Computed values

Formula & Space group & Case & Theory & Remark & Result \\
\hline
Pd2B & Pnnm & (010) surface, 5.1 Å film & r2SCAN+SOC & - & work function 4.68 eV \\
BiVO$_{4}$ & C2, No. 5 & point defect $\mathrm{Sb_{Bi}}$, 1 of 4 replaced & HSE06 & - & calculated maximum bandgap in the neighbourhood of the Fermi energy 3.828 eV; calculated energy gap between occupied and unoccupied states 3.828 eV \\
ordered AlP$_{0.4}$As$_{0.6}$ & C2, No. 5 & - & r2SCAN+D4 & - & hole effective mass (harmonic mean over directions) 0.311 m_0 \\
Ca$_{2}$CdAs$_{2}$(010) surface & Cmc2$_{1}$, No. 36 & 16.2 Å slab & PBEsol & - & surface energy 0.80 J/m^2 \\
Ti$_{3}$VMn$_{4}$ & P4/mmm, No. 123 & neutral point defect $\mathrm{Mn_{V}}$, simulation box of 32 atoms & r2SCAN & - & average outward displacement of the defect's nearest neighbors -0.027 Å; greatest distance moved by any host atom 0.027 Å \\
ordered Hg$_{0.2}$Zn$_{0.8}$Te & I$\bar{4}$m2, No. 119 & - & PET-MAD-S 1.6+D3(BJ) (machine-learned potential) & - & Voigt–Reuss–Hill shear modulus 21.24 GPa; polycrystalline Young's modulus (Hill) 55.53 GPa; elastic constant C$_{11}$ 81.22 GPa; elastic constant C$_{12}$ 23.12 GPa; elastic constant C$_{13}$ 39.51 GPa; elastic constant C$_{33}$ 65.98 GPa \\
PdCo2Ge2 & P4/mbm & (100) surface, 13.6 Å film & LDA & doubtful: it includes the strain energy of another functional's geometry & surface energy 2.45 J/m^2 \\
Ga$_{2}$Se$_{2}$S$_{3}$ & Cm, No. 8 & - & PBEsol & - & calculated VBM–CBM gap 1.90 eV \\